{"compound": "praseodymium oxyselenide (Pr2O2Se)", "space_group": "P-3m1, No. 164", "system": "on the lattice of Pr2O2S", "method": "PBEsol", "density of states within about 0.2 eV of the Fermi level [states/eV per atom]": 2.588, "spin polarisation near the Fermi level [%]": 100, "largest spin moment on one atom [μB]": 1.838}
{"compound": "CaIr2In2", "space_group": "I4/mmm", "system": "started as Fmmm", "method": "rMS-RPBEl", "formation energy [eV/atom]": -0.24}
{"compound": "PbBF5", "space_group": "Pmn2_1, No. 31", "method": "SevenNet-0 (machine-learned potential)", "remark": "without LO-TO splitting", "highest zone-center phonon frequency [cm-1]": 1125}
{"compound": "NbMo3S8", "space_group": "Imm2, No. 44", "method": "r²SCAN+D3(BJ)", "density of states within about 0.4 eV of the Fermi level [states/eV per atom]": 0.269}
{"compound": "CoSc2O", "space_group": "R-3m, No. 166", "system": "-1% uniaxial strain along [0001]", "method": "HSEsol", "volume [Å³/atom]": 13.0}
{"compound": "CaCdAs", "space_group": "C2/m, No. 12", "system": "on the lattice of CaZnAs", "method": "PBEsol", "elastic Debye temperature [K]": 206.5}
{"compound": "Ti3Cu", "space_group": "Pm-3m", "system": "-0.5% biaxial strain in the (110) plane", "method": "SevenNet-0 (machine-learned potential)", "energy relative to the unstrained cell [meV/atom]": 0.301, "mean in-plane stress, positive in tension [GPa]": -0.612}
{"compound": "CaTiN2O8", "space_group": "P-3, No. 147", "method": "r2SCAN", "hole mass (harmonic mean over directions) [m_e]": 1.570, "shear modulus (Hill average) [GPa]": 49.87, "Young's modulus (Hill average) [GPa]": 123.6, "elastic constant C11 [GPa]": 173.4, "elastic constant C12 [GPa]": 27.93}